With DFT-PBE, we obtain for Ag5AuIn2 in C222 (remark: doubtful: the k-mesh, or the interpolation on it, may be too coarse) a density of states N(E) averaged over approximately EF ± 0.2 eV of 0.298 states/eV per atom.

With DFT (LDA), we obtain for Y3InP4 in Pm-3m, no. 221 a ΔHf of -1.24 eV/atom.

With r²SCAN+SOC, we obtain for a 2D sheet of GaSe an electron effective mass m* of 0.17 m₀.

With DFT-PBEsol, we obtain for IrPt2NiSi4 in Pm a shortest Pt–X distance (X in the first shell) of 2.405 Å and a longest Pt–neighbour distance in the first coordination sphere of 2.901 Å.